First-principles data

Formula, Symmetry, System, Theory, Remark, Result
InCa₂N, "Cmcm, #63", "after r2SCAN structural relaxation, unit cell with a < c < b", DFT (PBEsol), -, G/A (ballistic) across (001) 0.224 ×10¹⁵ S/m²; G/A (ballistic) across (100) 0.354 ×10¹⁵ S/m²; G/A (ballistic) across (010) 0.0339 ×10¹⁵ S/m²; G/A (ballistic) across (110) 0.349 ×10¹⁵ S/m²; G/A (ballistic) across (101) 0.330 ×10¹⁵ S/m²; G/A (ballistic) across (011) 0.220 ×10¹⁵ S/m²
NbBr₂ + Br⁻ channel of DEA to gaseous NbBr₃, -, -, ωB97M-V//ωB97X-D3(BJ), not checked against measurements, thermochemical threshold at 0 K 0.36 eV
substitutional Cl at the O site in amorphous InGaZnO₄ quenched at 270 K/ps, -, "on a fourfold-coordinated O site with Zn (1.87, 1.98 Å) and In (2.08, 2.22 Å) neighbors in the defect-free host", HSE06 hybrid DFT, a learned potential made the glass; not checked against measurements; one site in one model; includes a lasting rearrangement of the glass, "reaction energy E_r for occupying the vacant O site from ½Cl₂ (charge state going from 0 to +1, electron chemical potential at the CBM, negative if downhill) -2.03 eV; reaction energy E_r for occupying the vacant O site from ½Cl₂ (charge state going from +2 to +1, electron chemical potential at the CBM, negative if downhill) -2.74 eV"
gas-phase elimination of an atomic oxygen anion from WO₂F₂⁻ to leave WOF₂, -, -, ωB97M-V//ωB97X-D3(BJ), not checked against measurements, dissociation energy (T = 0 K) 7.18 eV
wurtzite AlN, P63mc, "Ir on Al's site, charge +2, no free-carrier scattering, averaged over directions", r²SCAN + T-matrix and Boltzmann transport, this method missed its lab check on dopants that give free carriers; the defect's scattering is probably a little low, defect density threshold for 10% suppression of κ_ph at room temperature 1.3e+18 per cm³; defect density threshold for 50% suppression of κ_ph at room temperature 3e+19 per cm³
amorphous HfO2 with 6.7 OH per nm², -, "reaction [C6H13S]* + HfCl4 → Cl* + [C6H13S]HfCl3 at a full inhibitor layer of hexanethiol (bound by HexSH + OH* → C6H13S* + H2O; 4.2 per nm²), less one molecule per cell,, 1.19 nm² cell, gas at 10 Pa", transition-state theory on r²SCAN+rVV10, "not checked against measurements; a lower path may exist; from a constrained structure, not a true saddle; in the adsorbed product the ligand only bridges to the surface; one patch of a glass that a learned potential made; the products lie above the transition state; the separated products may be too high; the top may be a constrained point on the way into the layer; with estimated vibrations", "log10 of the site-normalised net rate (s⁻¹) at 150 °C, parallel reactions not considered -5.1; log10 of the site-normalised net rate (s⁻¹) at 250 °C, parallel reactions not considered -0.7; log10 of the site-normalised net rate (s⁻¹) at 350 °C, parallel reactions not considered 1.7"
gaseous OsI, -, name: osmium monoiodide, r²SCAN-D4//ωB97X-D3(BJ), "not checked against measurements; includes a large, rough spin-orbit shift; an electronic state is unsure; not a one-electron transition, so may not be a spectrum's first strong band; probably a little low, as the bonds to iodine come out too short", VEA 1.71 eV
polar orthorhombic ZrO₂ (space group Pca2₁), -, "0% biaxially strained (111) film, homogeneous polarization reversal along the T-phase path", r²SCAN+rVV10, -, mean anion shift relative to the cation sublattice 0.577 Å; anion effective charge Z_eff averaged over its displacement -1.97 e